- Rh(111) with 1.0 Br per nm² on its terrace, etch step *RhBr2 + *Br → RhBr3(g) (the Rh is an adatom, and takes Br from the terrace), 0.99 nm² cell: rev-vdW-DF2//r2SCAN+rVV10 (remark: not checked against measurements; a higher saddle may lie on the way; its electronic state is in doubt; r2SCAN+rVV10's magnetism here may be an artefact; the open-shell product is less sure) maximum energy climb along the path through desorption, from any state to a later one 5.64 eV
- a-SiO$_{2}$ with 4.1 OH/nm², etch step (*O)SiF3 + HF(g) + HF(g) → *OH + HF(g) + SiF4(g) (HF breaking the last Si-O back bond, with a second HF as the proton's relay; once the site has reacted with 2 HF), Si site with initial d(Si–F) = 1.56, 1.57, 1.57 Å and d(Si–O) = 1.60 Å, 1.45 nm² supercell: HSE06-D3(BJ)//r2SCAN+rVV10 (remark: r2SCAN+rVV10 missed its lab check on barriers; a better way to the gas may need less; a higher saddle may lie on the way; one patch of a glass that a learned potential made; one site of one small amorphous model; the surface is metastable, as it has a lower form) maximum energy climb along the path through desorption, from any state to a later one 0.99 eV
- subsurface N migration toward the (110) surface of W, 1.8 × 10¹⁴ N atoms/cm², migration from the most favorable site 2.15–4.3 Å deep to the most favorable one no deeper than 2.15 Å: rev-vdW-DF2 overall energy barrier without zero-point correction 1.06 eV, zero-point energy correction to the barrier -0.02 eV, frequency prefactor evaluated at 300 °C 6.2e+12 s⁻¹
- subsurface S migration toward the (111) surface of Al, 2.0 sulfur atoms per square nanometer, reaching the best surface site from the best buried site no deeper than 2.15 Å: rev-vdW-DF2 (remark: not checked against measurements; a host atom moved far off its site) overall energy barrier without zero-point correction 0.11 eV, zero-point energy correction to the barrier -0.02 eV, frequency prefactor evaluated at 300 °C 8.4e+12 s⁻¹
- outward diffusion of N at the Ru(0001) surface, the most weakly bound atom of an adsorbed layer of 10.5 N atoms/nm² (6 per cell), with the others left on the surface, from its most stable site 2.15 to 4.3 Å deep to that up to 2.15 Å deep: BEEF-vdW on rescaled rev-vdW-DF2 geometries (remark: not checked against measurements) overall energy barrier without zero-point correction 1.03 eV
- H migration at Ir(100) (toward the bulk), 1.7 hydrogen atoms nm⁻², surface to subsurface (depth ≤ 2.15 Å), most stable site in each region: rev-vdW-DF2 (remark: the real surface reconstructs, unlike this one; not fully relaxed) overall energy barrier without zero-point correction 2.00 eV, zero-point energy correction to the barrier 0.02 eV, frequency prefactor evaluated at 300 °C 7.1e+12 s⁻¹
- Si(110):H (1 H per top Si), etch step (*Si)(*SiH)2SiH + HBr(g) → (*Si)(*SiH)2SiBr + H2(g) (HBr replacing H), computational cell spanning 1.25 nm² in the surface plane: rev-vdW-DF2//r2SCAN+rVV10 (remark: r2SCAN+rVV10 missed its lab check on barriers; includes a rearrangement after desorption) overall activation barrier including desorption (largest uphill energy difference from any state to a later one) 1.11 eV
- hydroxylated α-Al$_{2}$O$_{3}$(0001) surface (15.3 bridging OH/nm²), etch step *Al + *OH + HF(g) + NH3(g) → *Al-F + H2O(g) + NH3(g) (HF turning OH into H2O, with NH3 as the proton's relay), simulation cell with a 1.37 nm² cross-section parallel to the surface: r2SCAN+rVV10 (remark: not checked against measurements; a better way to the gas may need less; a lower path may exist; a surface atom is also pulled from its site) maximum energy climb along the path through desorption, from any state to a later one 3.03 eV
- inward diffusion of C at the Mo(110) surface, 1.8 C atoms/nm², from its most stable site on the surface to that up to 2.15 Å deep: RPBE on rescaled rev-vdW-DF2 geometries overall energy barrier without zero-point correction 1.67 eV
- hydroxylated monoclinic HfO2(-111), with 2.3 terminal OH and 2.3 bridging OH per nm², etch step *Hf + *OH + HCl(g) + H2O(g) → *Hf-Cl + H2O(g) + H2O(g) (HCl turning OH into H2O, with H2O as the proton's relay), 1.31 nm² cell: ωB97M-V//r2SCAN+rVV10 (remark: not checked against measurements; a better way to the gas may need less; no saddle was found; the barrier from the intact adsorbed state is unknown) maximum energy climb along the path through desorption, from any state to a later one 2.59 eV
- H-covered AlN(0001) surface, reaction H(g) + H* → H2(g) (abstraction by a radical) at a surface Al atom, H coverage of 3/4 monolayer, surface supercell of 1.00 nm²: RPBE//r2SCAN+rVV10 (remark: r2SCAN+rVV10 missed its lab check on barriers; no saddle was found) overall barrier height, largest energy difference between any state and a later, higher one, counting desorption 0.14 eV
- B migration toward the Al-terminated (110) face of Al$_{3}$Ta from below, 1.4 × 10¹⁴ B atoms/cm², migration from the most favorable site 2.15–5 Å deep to the most favorable one no deeper than 2.15 Å: r2SCAN+rVV10 on rescaled rev-vdW-DF2 geometries (remark: not checked against measurements) overall energy barrier without zero-point correction 2.38 eV